| crystal | symmetry | system | functional | remark | result |
|---|---|---|---|---|---|
| Li2CaSiSTe3 | Cm, No. 8 | - | HSE | - | bulk modulus 28 GPa |
| ScYAlN3 | P-3m1 | on the lattice of ScInAlN3 | HSE | - | calculated lowest direct band-gap energy E_dir 1.975 eV |
| V3B2 | P4/mbm, No. 127 | - | SOGGA | - | density of states within about 0.2 eV of the Fermi energy 0.364 states/eV per atom |
| YNa3O3 | Pm-3m, No. 221 | on the lattice of Na3LaO3 | r²SCAN0 | - | calculated lowest direct band-gap energy E_dir 3.890 eV |
| ZnCaSSe | P-4m2, No. 115 | - | r²SCAN | - | ΔHf -1.41 eV atom⁻¹ |
| InAgAu | F-43m, No. 216 | - | LDA | - | calculated Eg 0.00 eV |
| SnAu2 | Cmc21, No. 36 | - | GGA-PBEsol | - | ΔHf -0.09 eV atom⁻¹ |
| TiNbZrN3 | P6322, No. 182 | - | HSE | - | ΔHf -1.29 eV atom⁻¹ |
| Hf3Ca2O8 | C2/m, No. 12 | - | r²SCAN | - | average bond length from Ca to its 6 closest atoms 2.408 Å |
| CuNiTe | F-43m, No. 216 | at 20 GPa | SevenNet-l3i5 (machine-learned potential) | - | lowest q = 0 optical phonon frequency ν_opt (minus sign if imaginary) 132.2 1/cm |
| Ti3Mo2Pd | P4/mmm | - | HSE | doubtful: it includes the strain energy of another functional's geometry | ΔHf -0.29 eV atom⁻¹ |
| TaZrPb2O6 | R3m, No. 160 | - | HSE | doubtful: a missing or small moment may come from starting with too little spin, or none | density of states within about 0.2 eV of the Fermi energy 0.405 states/eV per atom |
| Ag2Li6B | Fm-3m, No. 225 | on the lattice of Pd6Ag2B | BEEF-vdW | - | density of states within about 0.2 eV of the Fermi energy 0.415 states/eV per atom |
| MoVSi4 | C2/m, No. 12 | - | GGA-PBEsol | without LO-TO splitting | highest optical phonon frequency at Γ 423 1/cm |
| As4Se3 | R-3m, No. 166 | at 4.5 GPa | r²SCAN+D3(BJ) | - | unit cell dimension a 3.719 Å; c 36.34 Å; volumetric mass density 6.141 g/cm^3; nearest-neighbor distance averaged over all atoms 2.587 Å; d_min(Se–first shell) 2.589 Å; longest Se–X distance (X = first-shell neighbor) 2.742 Å |
| Rb3Cs3Cl2Br4 | C2, No. 5 | - | r²SCAN | - | conduction-band effective mass 0.40 m_e |